Simulation summary

formula; space group; case; theory; result
Y2ScGaN4; Cm, #8; (010) surface, film 8.1 angstroms in thickness; rev-vdW-DF2; E_vac − E_CBM 3.10 eV
SrCaPBr; P4/mmm, #123; (110) surface, film 12.3 angstroms in thickness; PBEsol; "mean nearest-neighbour (NN) spacing 2.923 angstrom; slab thickness d between the centres of the outermost atoms 9.368 angstrom; smallest interatomic separation 2.922 angstrom"